Computed values

the gas-phase dissociation Nb(OMe)2⁻ → Nb(OMe)⁻ + OCH3
functional: ωB97M-V//ωB97X-D3(BJ)
remark: not checked against measurements
ΔE_diss(0 K): 4.99 eV

a-InGaZnO4, Zn atom (bonded to 5 O; 3.52 Å from the defect) at interstitial H (charge -1; as H on metal; nearest metals Zn at 1.7 Å, In at 1.8 Å, Ga at 2.9 Å, Zn at 3.0 Å and In at 3.2 Å)
functional: r2SCAN
remark: not checked against measurements; a learned potential made the glass; usually not the lowest form at this charge; includes a lasting rearrangement of the glass; without the cell's charged background, about 0.2 eV higher per unit of positive charge; with the core hole its sign may differ
Zn 1s BE shift (initial state only) vs. mean Zn BE of the defect-free film: 0.14 eV
defect-induced initial-state shift in the Zn 1s binding energy of the same atom: -0.03 eV

amorphous HfO2 with 6.7 OH per nm², reaction [C4H4N]* + HfCp(NMe2)3 → NMe2* + [C4H4N]Hf(C5H5)(NMe2)2 (HfCp(NMe2)3 = (cyclopentadienyl)tris(dimethylamido)hafnium) at a full inhibitor layer of pyrrole (bound by pyrrole + OH* → C4H4N* + H2O; 3.3 per nm²), 1.19 nm² cell
functional: HSE06-D3(BJ)//r2SCAN+rVV10
remark: not checked against measurements; an unconfirmed saddle; one patch of a glass that a learned potential made
transition-state energy relative to the separated reactants: 0.19 eV
energy barrier with respect to the adsorbed state: 1.30 eV

Sb adatom on free-standing monolayer black phosphorus
functional: rev-vdW-DF2
remark: such values missed their lab check
(+1/0) CTL above the VBM: 0.26 eV
(+1/0) CTL below the CBM: 0.52 eV
vacuum-aligned ε(+1/0): -4.89 eV
(0/−1) CTL above the VBM: 0.97 eV
(0/−1) CTL below the CBM: -0.19 eV
vacuum-aligned ε(0/-1): -4.19 eV

amorphous Ga2O3, O atom (bonded to 3 Ga; 2.53 Å from the defect) at an O vacancy holding one H (charge -1; as H on metal; the missing O was bonded to 3 Ga; nearest metals Ga at 1.1 Å, Ga at 1.6 Å, Ga at 2.5 Å, Ga at 3.1 Å and Ga at 3.4 Å)
functional: r2SCAN
remark: such values missed their lab check; a learned potential made the glass; metals trap two of the electrons, and in HSE06 such forms are almost never as stable as charge +1
¹⁷O quadrupole coupling constant (C_Q): 5.45 MHz
electric field gradient asymmetry parameter: 0.78

alpha-quartz silicon dioxide in P3221, No. 154, Na replacing Si, under the most favourable growth conditions for the dopant, Δμ_Na = -2.66 eV and Δμ_Si = -6.86 eV relative to the elemental phases
functional: r2SCAN with HSE06 band edges
remark: not converged with the cell's size; an unsure finite-size correction; not checked against measurements
E_form at the VBM (q = +3): 2.65 eV
E_form at the VBM (q = -3): 19.34 eV

amorphous In-Ga-Zn oxide (In:Ga:Zn = 1:2:1), O vacancy (charge +1; the missing O was bonded to 1 In, 1 Ga and 1 Zn; nearest metals In at 1.9 Å, Zn at 2.0 Å, Ga at 2.7 Å, Zn at 3.4 Å and Ga at 3.5 Å)
functional: HSE06
remark: not checked against measurements; a learned potential made the glass; it may ionize in a larger cell
energy with respect to the mean of the two adjacent charge states (positive means this state is never stable): 0.42 eV

C at the fcc Cu Σ7 (321)[-111] symmetric tilt GB, 0.96 nm² per solute atom
functional: PBEsol
remark: only its sign in r2SCAN was checked against measurements
Rice-Wang change in cleavage work per impurity atom (negative when embrittling), impurity at its minimum-energy site on either cleaved surface: 0.02 eV

clean W(110) surface, Mo(CO)6 adsorbed on a full inhibitor layer of pyridine (bound by pyridine → C5H4N* + ½ H2; 4.7 per nm²), 1.48 nm² supercell, gas pressure 10 Pa
functional: transition-state theory on rev-vdW-DF2//r2SCAN+rVV10
remark: not checked against measurements; with estimated vibrations
log10(θ) at adsorption-desorption equilibrium for the intact molecule, 250 °C, reactions ignored: -10.2

silicon (Si), Sb on a lattice site paired with an interstitial Cl atom, charge 0, atom: Sb with 6 Si at 2.53 to 3.04 Å and 1 Cl at 2.69 Å, part of the defect
functional: r2SCAN ΔSCF
remark: such values missed their lab check, which had only other elements; one k-point can split like atoms by about 0.3 eV
Sb 3d core-level binding energy shift relative to substitutional Sb on the Si site in charge state +1: -1.13 eV
initial-state contribution to the Sb 3d core-level shift relative to substitutional Sb on the Si site in charge state +1: -0.91 eV
Sb 3d XPS shift due to final-state effects (referenced to antimony substituting for silicon in the +1 charge state): -0.22 eV

dissociation of adsorbed Rh(CH2CHCCH2) into Rh* and CH2CHCCH2* on Rh(111)
functional: rev-vdW-DF2
remark: the saddle has no imaginary mode on a rigid slab
Rh-C bond length in the transition state (breaking bond): 2.75 angstrom
transition-state net Bader charge of the adsorbate: -0.28 e
change in forward activation energy on including zero-point energy: -0.01 eV

reaction Ru(C2H5)Cp(CO)2* → Ru(C2H5)Cp(CO)* + CO* on Ru(0001) precovered with 10.1 H per nm², simulation cell of 1.59 nm² in the surface plane
functional: RPBE//rev-vdW-DF2
remark: the search may have missed a lower arrangement of the layer
E_a from the adsorbed reactant: 0.14 eV
E_a,app (from the gas-phase reactant): 0.17 eV
transition-state destabilisation relative to the clean surface, both energies referenced to the gas (positive = less stable): 0.46 eV

gaseous MoHF4, name: tetrafluorohydridomolybdenum
functional: ωB97M-V//ωB97X-D3(BJ)
proportion of Mo 4d character in the vertically ionised molecular orbital: 68 %
proportion of F 2p character in the vertically ionised molecular orbital: 27 %
portion of the vertically ionised orbital falling outside the shells occupied in the free atoms: 5 %
RMS radius of the vertically ionized orbital: 1.3 angstrom

β-silicon nitride, P replacing N, nitrogen site having 3 silicon neighbours, mean distance 1.73 Å, excess of spin-up over spin-down worth 1 μB at charge +1 and 0 μB at charge 0, charge 0 relaxed to a metastable form
functional: HSE06
remark: one charge is never the lowest (negative U)
(+1/0) CTL above the VBM: 1.99 eV
(+1/0) CTL below the CBM: 3.78 eV

O-covered Mo(110) (0.50 ML, threefold sites, 2×1), O atom (in CHO2; bonded to C, and to Mo of the surface; accepting an H bond from O) of reacted HCOOH (split into CHO2 (on Mo) and H (on O)), areal coverage of 0.89 per square nanometer
functional: r2SCAN on r2SCAN+rVV10 geometries
remark: other products may be lower
O Bader charge (ground state): -1.24 e
net Bader charge of the core-ionized oxygen atom, core-hole charge included: -0.76 e
number of electrons gained by the adsorbate on core-hole formation from Bader analysis, which overestimates the charge transfer: 0.61

bixbyite indium(III) oxide in Ia-3, No. 206, Na replacing In, indium site of C2 point symmetry, uncharged, [defect] = 1 × 10²⁶ m⁻³
functional: PBEsol (partly with r2SCAN force constants) + T-matrix and Boltzmann transport
remark: the same calculation in r2SCAN missed its lab check
average inverse relaxation time for phonon-defect scattering at 0.5 THz (force-constant change ΔK only): 0.12 ns⁻¹
average inverse relaxation time for phonon-defect scattering at 1 THz (force-constant change ΔK only): 2.2 ns⁻¹
average inverse relaxation time for phonon-defect scattering at 1.5 THz (force-constant change ΔK only): 15 ns⁻¹
average inverse relaxation time for phonon-defect scattering at 2 THz (force-constant change ΔK only): 57 ns⁻¹
average inverse relaxation time for phonon-defect scattering at 3 THz (force-constant change ΔK only): 110 ns⁻¹
average inverse relaxation time for phonon-defect scattering at 4 THz (force-constant change ΔK only): 93 ns⁻¹